First-principles data

Calculations on tetragonal Cd$_{2}$SnGeP$_{4}$ in I$\bar{4}$ (+1.2% biaxial strain in the (100) plane) with DD-RSH-CAM+SOC yield a computed band gap of 1.3 eV. Calculations on Ge4S3Se in P4/mmm with MGGAC yield a computed band gap of 0.0 eV. With HSE12s, we obtain for rhombohedral KAlC$_{2}$O$_{6}$ in R$\bar{3}$ a computed band gap of 7.3 eV. With GW (G0W0@r2SCAN), we obtain for GaAl4N5 in I4/m (+1.5% uniaxial strain along [001]) a computed band gap of 5.0 eV. With rev-vdW-DF2+U, we obtain for trigonal Be$_{3}$Hg$_{2}$ZnSe$_{6}$ in P3m1 (on the lattice of Be3Hg2ZnS6) (remark: doubtful: the gap is so narrow that the bands may be crossed or inverted) a computed band gap of 0.1 eV. Calculations on calcium mercury iodide (CaHgI2) in #166 (+1.5% biaxial strain in the (11-20) plane) with mBJ yield a computed band gap of 3.1 eV. With hybrid DFT (HSE06), we obtain for tetragonal V$_{8}$Au in I4/mmm (+2% biaxial strain in the (001) plane) a computed band gap of 0.0 eV. With DD-r2SCANH, we obtain for triclinic Sc$_{2}$TaNbO$_{8}$ in P$\bar{1}$ a computed band gap of 4.4 eV. With DD-RSH-CAM+SOC, we obtain for In3GaSe2S2 in R3m (-1.5% uniaxial strain along [11-20]) a computed band gap of 1.9 eV. With HSEsol, we obtain for trigonal KTlHfF$_{6}$ in P312 a computed band gap of 6.1 eV. With AM05, we obtain for Mn5Si in Cmmm a computed band gap of 0.0 eV. Calculations on FrYTe2 in P63/mmc (on the lattice of FrScTe2) with DFT (PBEsol) yield a computed band gap of 0.8 eV. Calculations on YbNi4Zn in F-43m with hybrid DFT (HSE06) yield a computed band gap of 0.0 eV. With hybrid DFT (HSE06), we obtain for monoclinic Hf$_{2}$TaNbSiGe in C2/c a computed band gap of 0.0 eV. Calculations on BaMgB2O5 in No. 5 with hybrid DFT (HSE06) yield a computed band gap of 6.1 eV. Calculations on trigonal MoPt$_{2}$Au$_{2}$ in P$\bar{3}$m1 (-1% uniaxial strain along [1-100]) with HISS yield a computed band gap of 0.0 eV.